With HSE, we obtain for orthorhombic plumbic oxide (PbO2) (space group Pnma, #62) (+3% uniaxial strain along [010]) (remark: doubtful) a calculated E_gap of 0.32 eV. As measured, unstrained PbO2 (β, P42/mnm) has an optical gap of 1.7 eV.
With revM06, we obtain for Mg2NbN3 (space group C2/c) a calculated E_gap of 4.13 eV.
With DD-r2SCANH, we obtain for trigonal SiP2O6F2 (space group P-3, #147) a calculated E_gap of 11.41 eV.
With HSE, we obtain for tetragonal Zn4O3Se (space group I-42m, #121) a calculated E_gap of 1.88 eV.
Calculations on trigonal SnPt3S4Se4 (space group P3m1, #156) (at 1 GPa) with GFN1-xTB (tight binding) yield a calculated E_gap of 0.00 eV.
With HSE06+D3, we obtain for hexagonal krypton (Kr) (space group P63/mmc, #194) (at 8 GPa) a calculated E_gap of 9.31 eV. As measured, Kr (solid, Fm-3m) at ambient pressure has a band gap of 11.7 eV (from Wannier series limit, n=2 and 3 lines, optical exciton series).
Calculations on trigonal CoCu4In3 (space group P3m1, #156) with r²SCAN yield a calculated E_gap of 0.00 eV.
With GGA-PBEsol, we obtain for orthorhombic CuGe (space group Immm, #71) a calculated E_gap of 0.00 eV.
Calculations on Ag3Mn3VS8 (space group R-3m) (+1.5% biaxial strain in the (0001) plane, other dimensions held) with BEEF-vdW yield a calculated E_gap of 0.00 eV.
With r2SCAN+rVV10, we obtain for CdGeMg2O4 (space group Pmm2) a calculated E_gap of 0.20 eV.
Calculations on δ-Al3Ni2 (+0.75% shear strain between [1-100] and [0001]) with rSCAN yield a calculated E_gap of 0.00 eV.
With r2SCAN+rVV10+SOC, we obtain for D0a NbNi3 (+2.25% shear strain between [010] and [100]) a calculated E_gap of 0.00 eV.
With HSEsol, we obtain for Pb3AsO4F3 (space group P1) a calculated E_gap of 4.90 eV.
Calculations on trigonal Pb2MnO3 (space group P-3m1, #164) (on the lattice of Ba2MnO3) with HSE yield a calculated E_gap of 1.14 eV.
With r²SCAN, we obtain for tetragonal CaCu2O2 (space group I41/amd, #141) a calculated E_gap of 1.72 eV.
Calculations on monoclinic CaPdAgSn2 (space group C2, #5) with optB88-vdW yield a calculated E_gap of 0.00 eV.
With HSE, we obtain for orthorhombic Y2GaAl4Si (space group Amm2, #38) (+1.5% biaxial strain in the (001) plane) a calculated E_gap of 0.00 eV.
Calculations on AuScTe2 (space group I-42d) (on the lattice of AgScTe2) with HSE yield a calculated E_gap of 1.74 eV.
Calculations on tetragonal TiPd2 (space group I4/mmm, #139) (at 20 GPa) with HSE yield a calculated E_gap of 0.00 eV.
Calculations on trigonal Sr3Pb3N2Bi2 (space group P-3m1, #164) (at 3 GPa) with r²SCAN yield a calculated E_gap of 0.00 eV.
With DD-PBE0, we obtain for trigonal Ca2CdO3 (space group P-3m1, #164) (on the lattice of Ca2MgO3) a calculated E_gap of 5.02 eV.
With HISS+SOC, we obtain for monoclinic C3H9ClPb (space group P21/m, #11) (at 4 GPa) a calculated E_gap of 5.71 eV.
Calculations on monoclinic AsOF (space group Cc, #9) (+2% biaxial strain in the (100) plane) with PBEsol+D3 yield a calculated E_gap of 4.20 eV.
With r²SCAN, we obtain for cubic SrHfPb2O6 (space group F-43m, #216) a calculated E_gap of 3.12 eV.